r2SCAN+D3(BJ) gives a neutral interstitial C atom in Ba-I (32-atom cell, from the pure elements) (remark: doubtful: it includes the strain energy of another functional's geometry) a formation energy of 1.89 eV.